Computed values

Within r2SCAN+rVV10, AlB2 (0001)/SiGe (110) is found to have a shortest nearest-neighbour distance across the interface of 2.04 angstrom and an interface dipole potential step ΔV of 1.21 eV.